Simulation summary

4H-silicon carbide (space group P63mc, no. 186), Ni atom occupying a Si lattice site (NiSi), 4H polytype, charge +1, spin 1/2, on the hexagonal site of Si, about Cs symmetry, nucleus: C with 3 Si at 1.90 to 1.91 Å and 1 Ni at 1.93 Å, 1.93 Å from the atom with the most spin | HSE06 | ¹³C hyperfine A-tensor eigenvalue closest to zero -0.61 MHz | middle principal component of the carbon-13 HFC tensor (ordered by magnitude) 9.93 MHz | A(¹³C) principal value (largest in magnitude) -18.5 MHz | core-polarization contribution to the ¹³C isotropic hyperfine coupling constant 6.83 MHz